Task: estimate the r²SCAN+rVV10 result for Rb₂AgTiF₆ (#225) (remark: doubtful: the average over energy may be far from the value at the Fermi level itself, and can even change the other way).
Answer: DOS near E_F (about ±0.2 eV) 0.768 states/eV per atom

Q: What does PBE give for ordered VSn₀.₅Ge₀.₅ (#47)?
A: The DOS near E_F (about ±0.2 eV) is 0.825 states/eV per atom and the average v_F is 3.530 10⁵ m/s.

Task: estimate the PBEsol result for In₂GaTe₃ (#71).
Answer: DOS near E_F (about ±0.2 eV) 0.421 states/eV per atom

Task: estimate the PBE result for ScZn3 (P63/mmc).
Answer: DOS near E_F (about ±0.2 eV) 0.475 states/eV per atom